(10-11)-oriented D88 Zr5Si3 surface, half a layer of Zr termination above Si by r2SCAN meta-GGA => outward displacement of the outermost Zr atoms relative to the slab centre -0.26 Å
VB3 (R-3m), (0001) surface, ending in B over B and V by r2SCAN meta-GGA => outward displacement of the outermost B atoms relative to the slab centre -0.16 Å